Calculated properties

[HSE06 on r2SCAN geometries] amorphous In-Ga-Zn oxide (In:Ga:Zn = 1:2:1), Ga atom (bonded to 4 O; 2.22 Å from the defect) at interstitial H (charge -1; as a hydroxyl; nearest metals Ga at 2.2 Å, Zn at 2.4 Å, Zn at 2.5 Å, Ga at 2.5 Å and Zn at 2.6 Å) (remark: such values missed their lab check; a learned potential made the glass; metals trap two of the electrons, and in HSE06 such forms are almost never as stable as charge +1; includes a lasting rearrangement of the glass): quadrupole coupling C_Q of ⁷¹Ga = 9.6 MHz
[r2SCAN ΔSCF] 4H-SiC, pair made of a P atom occupying a Si lattice site and a Mg atom occupying a Si lattice site, 4H polytype, charge -1, on the Si site with 4 C at 1.88 to 1.89 Å, atom: Mg with 4 C at 2.07 to 2.11 Å, part of the defect (remark: such values missed their lab check, which had only other elements; the frozen core may make Mg's shifts 10 to 20% too large): core-level Mg 2p binding-energy shift (relative to Mg on Si's site at charge -2) = 0.49 eV, initial-state part of the Mg 2p shift (relative to Mg on Si's site at charge -2) = 0.48 eV, final-state (screening) part of the Mg 2p shift (relative to Mg on Si's site at charge -2) = 0.01 eV
[rev-vdW-DF2] NiCp(NO) adsorbed on Si-terminated NiSi2(111) precovered with 5.2 CH3 per nm², 1.15 nm² cell: net Bader charge on the adsorbate = -1.73 e, work function change on adsorption = 0.00 eV, highest harmonic wavenumber of the adsorbate = 3169 cm-1
[r2SCAN+rVV10] antipolar Pbca-Hf0.25Zr0.75O2 with 12.5% of the host cations replaced by gadolinium and 3.12% of the oxygen sites left vacant to compensate, stress-free, one quasi-random Zr21Hf7Gd4O62 cell: effective coordination number of O = 3.4, mean bond length of O = 2.150 Å
[r2SCAN+rVV10] non-polar orthorhombic HfO2 (space group Pbcn) co-doped with 6.25 cat.% Sc and 3.12 cat.% Mo, stress-free, one quasi-random Hf29Sc2MoO64 cell (remark: not checked against measurements): calculated band gap (counting any defect levels) = 2.64 eV
[RPBE on rescaled rev-vdW-DF2 geometries] one rhodium atom incorporated substitutionally on the tantalum sublattice 0.6 Å beneath the epsilon-TaN(10-11) surface terminated by nitrogen (remark: the same calculation in rev-vdW-DF2 missed its lab check on pure metals): substitution energy (Rh taken from solid Rh, Ta returned to solid Ta) = 1.38 eV
[r2SCAN+rVV10] polar orthorhombic (Pca21) Hf0.5Zr0.5O2 with Sr on 6.25% of the cation sites and compensating vacancies on 3.12% of the O sites, (111) film at +2% biaxial strain, one quasi-random Hf15Zr15Sr2O62 cell, uniform polarization reversal with oxygen crossing the cation planes, through Pbcm: volume per cation site (at the transition state) = 34.25 Å³, calculated band gap (at the transition state) = 3.91 eV
[RPBE//r2SCAN+rVV10] (010) face of orthorhombic NiSi (Pnma, b shortest), initially bare, with nitrogen adsorbed at an areal density of 0.9 atoms nm⁻², 1.13 nm² cell (remark: a rebuilt layer, which a real surface needn't reach; the starting surface has a lower form): work function = 4.67 eV, change in work function from the unmodified surface = 0.12 eV
[HSE06 hybrid DFT] rutile TiO2 in P42/mnm, Re on Ti's site, net spin 1 μB at charge +2 and 2 μB at charge +1, in a metastable form at charge +1 (remark: depends on the cell's size): transition level above valence band (+2/+1) = 2.23 eV, transition level below conduction band (+2/+1) = 1.19 eV
[DFT (PBEsol)] InGaZnO4 (amorphous, surface OH: 6.9 nm⁻²), band of the O-H stretch of weakly hydrogen-bonded OH bonded to Ga and W (one mode per cell) at the reacting site before the step O-H* + O-WF5* → (O)2WF4* + HF (earlier: WF6 binds at O-H and loses F as HF), 1.2 nm² cell (remark: not checked against measurements; one small patch, and a learned potential made the glass): infrared intensity (per cell, field normal to the surface) = 19 km/mol
[RPBE on rescaled r2SCAN geometries] PdSi in Pnma, free-standing 0.61 nm thick (001) film, 8 atomic layers, both faces Si-terminated and cut 0.73 Å above the next Pd layer, 300 K, current along [010] (remark: not checked against measurements): ballistic conductance per width (Fermi level shifted by -0.2 eV) = 7.00 G₀/nm, ballistic conductance per width (Fermi level shifted by -0.1 eV) = 6.95 G₀/nm, ballistic conductance per width (Fermi level shifted by +0.1 eV) = 5.70 G₀/nm, ballistic conductance per width (Fermi level shifted by +0.2 eV) = 5.51 G₀/nm
[HSE06 hybrid DFT] hexagonal La2O3 in P-3m1, Y on La's site, charge +1, spin 1/2, about C1 symmetry, nucleus: La with 7 O at 2.33 to 2.80 Å, 2.8 Å from the atom with the most spin (remark: the isotropic part lacks core polarization): principal ¹³⁹La hyperfine value (smallest in size) = -13.0 MHz, principal ¹³⁹La hyperfine value (middle in size) = -13.8 MHz, principal ¹³⁹La hyperfine value (largest in size) = -15.8 MHz
[r2SCAN on HSE06 geometries] monoclinic ZrO2 in P21/c, C on O's site next to N on O's site, charge +2, spin 1/2, on the O site with 3 Zr at a mean 2.09 Å and the O site with 3 Zr at a mean 2.09 Å, about C1 symmetry, nucleus: Zr with 5 O at 2.06 to 2.18 Å, 1 N at 2.28 Å and 1 C at 2.29 Å, 2.29 Å from the atom with the most spin (remark: hardly checked against measurements for such a metal; the orbital term is left out, and may be large; the isotropic part lacks core polarization; in a test radical the isotropic part was over 25% off the all-electron value): axial ⁹¹Zr hyperfine coupling b (A∥ = a + 2b) = -15.8 MHz
[r2SCAN meta-GGA] a-GaZnO (Ga:Zn = 2:1), O atom (bonded to 3 Ga; 3.81 Å from the defect) at interstitial H (charge -1; as a hydroxyl; nearest metals Ga at 2.4 Å, Zn at 2.5 Å, Zn at 3.1 Å, Ga at 3.1 Å and Zn at 3.2 Å) (remark: such values missed their lab check; a learned potential made the glass; it may ionize in a larger cell; metals trap two of the electrons): quadrupole coupling C_Q of ¹⁷O = 4.72 MHz, field-gradient asymmetry η = 0.46
[HISS] interstitial oxygen near the interface of SiO2 with Si0.75Ge0.25(001) pseudomorphically strained to Si, 1.0 Å into the Si0.75Ge0.25 from interface 2, bonded to 2 Si at charge 0, Fermi level at the VBM of Si0.75Ge0.25, against O2 molecules (remark: one site in one model; not checked against measurements): formation energy (charge 0) = -4.08 eV
[HSE06 hybrid DFT] quartz (SiO2) in P3221, pair made of a Cu interstitial defect and a Mg atom occupying a Si lattice site, charge +2, spin 3/2, about C1 symmetry, nucleus: O with 1 Si at 1.62 Å, 1 Mg at 1.91 Å and 1 Cu at 1.92 Å, 3.24 Å from the atom with the most spin: isotropic ¹⁷O hyperfine coupling a = -16.1 MHz, axial ¹⁷O hyperfine coupling b (A∥ = a + 2b) = -5.21 MHz, net spin on the atom (in its Voronoi cell) = 0.094 electrons, net s spin on the atom (in its PAW sphere) = 0.006 electrons, net p spin on the atom (in its PAW sphere) = 0.081 electrons
[r2SCAN meta-GGA] F-decorated •Ge≡Ge_3 center in the near-interface region of a GeO2/Ge(001) stack, 1.5 Å into the Ge from interface 2 (remark: one site in one model; the site was built around H, so may be tight; a lower structure may be missing; not checked against measurements): passivation reaction energy (negative if exothermic) exchanging atoms with F2 molecules (Fermi level at mid-gap of Ge) = -3.57 eV, passivation reaction energy (negative if exothermic) from HF, releasing 1/2 H2 (Fermi level at mid-gap of Ge) = -0.75 eV
[G0W0@ωB97X-D3(BJ)//ωB97X-D3(BJ)] gaseous Mo(Me-amd), name: (N,N'-dimethylacetamidinato)molybdenum (remark: not checked against measurements): binding energy of occupied level 1 (counted from the highest, with levels of like energy grouped) = 5.7 eV, binding energy of occupied level 2 (counted from the highest, with levels of like energy grouped) = 6.9 eV, binding energy of occupied level 3 (counted from the highest, with levels of like energy grouped) = 7.6 eV, binding energy of occupied level 4 (counted from the highest, with levels of like energy grouped) = 7.6 eV, binding energy of occupied level 5 (counted from the highest, with levels of like energy grouped) = 7.9 eV, binding energy of occupied level 6 (counted from the highest, with levels of like energy grouped) = 7.9 eV
[PBEsol on HSE06 geometries] α-GaN, pair made of a vacant N site and an O atom occupying a N lattice site, charge +1, spin 1/2, about Cs symmetry, nucleus: Ga with 3 N at 1.94 to 1.98 Å, 2.91 Å from the atom with the most spin (remark: the isotropic part lacks core polarization): isotropic ⁶⁹Ga hyperfine coupling a = 95.9 MHz, axial ⁶⁹Ga hyperfine coupling b (A∥ = a + 2b) = 11.8 MHz
[PBE0-D3(BJ) on r2SCAN+rVV10 geometries] a-SiCN:H with 21 at.% H (modeled as Si46N32C26H28), reaction Si-H + HCl → Si-Cl + H2 of one molecule with one Si-H bond, at one 1.49 Å bond picked for a low transition state and for a low product, with the attacked Si bonded to 1 H, 2 N and 1 C, and the leaving H to 1 Si (remark: the same calculation in r2SCAN+rVV10 missed its lab check on reaction energies; the glass is a bond-switching model; this glass's gap and easiest reactions may be those of defects): reaction energy (from the free gas and the empty glass, with the by-product removed to the gas, negative if favourable) = -1.18 eV
[r2SCAN meta-GGA] amorphous mixed oxide of indium, gallium and zinc in the atomic proportions 1:1:4, O atom (bonded to 4 Zn; 2.89 Å from the defect) at an O vacancy holding two H (charge +2; as one H on metal and a hydroxyl; the missing O was bonded to 1 In, 1 Ga and 2 Zn; nearest metals Ga at 1.9 Å, Zn at 2.0 Å, In at 2.6 Å, Ga at 3.3 Å and Zn at 3.5 Å) (remark: not checked against measurements; a learned potential made the glass; the structure isn't a minimum in HSE06; without the cell's charged background, about 0.2 eV higher per unit of positive charge; with the core hole its sign may differ): initial-state O 1s binding-energy shift (relative to its element's mean in the defect-free film) = 0.21 eV, initial-state O 1s binding-energy shift (relative to the same atom without the defect) = 0.26 eV
[r2SCAN on HSE06 geometries] monoclinic HfO2 in P21/c, Mg on Hf's site next to Ti on Hf's site, charge -1, spin 1/2, about C1 symmetry, nucleus: Ti with 7 O at 1.78 to 2.40 Å, part of the defect, 4.2 Å from the atom with the most spin (remark: transition-metal guests' couplings missed their lab check; this charge is never the stable one; in a test radical the isotropic part was over 25% off the all-electron value): isotropic ⁴⁷Ti hyperfine coupling a = -0.01 MHz, axial ⁴⁷Ti hyperfine coupling b (A∥ = a + 2b) = -0.04 MHz
[r2SCAN meta-GGA] a-InZnO (In:Zn = 2:1), O atom (neighbours Zn at 1.96 Å (which has 4 O), In at 2.10 Å (6 O), In at 2.22 Å (5 O); 2.36 Å from the defect) at an O vacancy with one H 4.4 Å away (charge -1; as H on metal; the missing O was bonded to 2 In and 2 Zn; the metals nearest to the vacant site are In at 1.8 Å, In at 2.0 Å, Zn at 2.2 Å, Zn at 3.2 Å and In at 3.5 Å) (remark: such values missed their lab check; a learned potential made the glass; the structure isn't a minimum in HSE06; it may ionize in a larger cell; metals trap two of the electrons, and in HSE06 such forms are almost never as stable as charge +1): quadrupole coupling C_Q of ¹⁷O = 4.82 MHz, field-gradient asymmetry η = 0.51
[HSE06 hybrid DFT] an O vacancy near the interface of HfSiO4 on Si(001), 5.6 Å into the amorphous HfSiO4 from interface 1, the upper (001) face of Si against HfSiO4, at a site bonded to 1 Hf + 1 Si (remark: one site in one model; one charge is only metastable; this method missed its lab check): transition level above valence band of Si (+1/0) = -0.30 eV, transition level below conduction band of Si (+1/0) = 1.42 eV, transition level above valence band of amorphous HfSiO4 (+1/0) = 2.60 eV, transition level below conduction band of amorphous HfSiO4 (+1/0) = 3.30 eV
[ωB97M-V/SMD//B3LYP-D4] the third intermediate in the aqueous oxidation of the Ge-Si bond of GeH(OH)2-SiH3 (a cluster model of SiGe) by H2O2 with HCl, 3 further explicit waters, etchant at 1 mol/L, its parts already together, multistep oxidation; at this point: with the bond broken and nothing in its place: intrinsic atomic orbital charge on the central Ge = 0.53 e, intrinsic atomic orbital charge on the leaving Si = 1.02 e
[HSE06 hybrid DFT] In adsorbed on free-standing single-layer GaSe (remark: such sites, shapes and spins missed their lab check): height of the In atom above the sheet's outer atomic plane (charge 0) = 2.32 Å, Bader charge of the In atom (charge 0) = 0.57 e, net spin moment (charge -1) = 0.0 μB, distance from the In atom to its nearest neighbour, Se (charge -1) = 2.89 Å, height of the In atom above the sheet's outer atomic plane (charge -1) = 2.22 Å, Bader charge of the In atom (charge -1) = 0.57 e
[RPBE//rev-vdW-DF2] Al(C2H5)3F* fragmentation step giving Al(C2H5)2F* + C2H5* on a RuAl(110) slab with an Al/Ru mixed termination (remark: this method puts whole depositions too far uphill; a bond is so stretched that an adsorbate may be little more than its pieces): reaction energy (each species adsorbed separately) = -0.77 eV
[ωB97X-D3(BJ)] reactant complex of the gas-phase ligand exchange ScCp3 + AlCl3 → ScCp2Cl + AlCpCl2, singlet: entropy at 298 K and 1 bar relative to the separated reactants = -170.1 J/(mol K), total Hirshfeld charge on the first reactant's atoms = 0.43 e
[DFT (PBEsol)] diffusion of Ar along the Ru(0001)–TiN(111) coincidence boundary, TiN being Ti-terminated, matched at 16:13 surface cells, rotated by 13.9°, TiN strained by 0.3% and 0.3% (remark: the same calculation in r2SCAN missed its lab check; an idealized interface): segregation energy from its most stable site in bulk Ru (negative if bound) = -1.81 eV
[HSE06 hybrid DFT] 2H-WSe2, Ca atom occupying a W lattice site (remark: this charge state isn't settled): distance from the Ca atom to its nearest neighbour, Se (charge -3) = 2.68 Å, displacement of the Ca atom from the lattice site (charge -3) = 0.01 Å
[binary-encounter-Bethe (BEB) theory on G0W0 levels//ωB97X-D3(BJ)] gaseous MgPhCl, name: chloro(phenyl)magnesium (remark: not checked against measurements): electron energy at the peak of the ionization cross section = 66 eV
[HSE06 on r2SCAN geometries] amorphous mixed oxide of indium, gallium and zinc in the atomic proportions 3:1:1, Zn atom (bonded to 4 O; 3.63 Å from the defect) at an O vacancy holding one H (charge -1; as H on metal; the missing O was bonded to 2 In, 1 Ga and 1 Zn; nearest metals Zn at 2.0 Å, Ga at 2.1 Å, In at 2.3 Å, In at 2.5 Å and In at 3.2 Å) (remark: such values missed their lab check; a learned potential made the glass; it may ionize in a larger cell; metals trap two of the electrons, and in HSE06 such forms are almost never as stable as charge +1): quadrupole coupling C_Q of ⁶⁷Zn = -30.8 MHz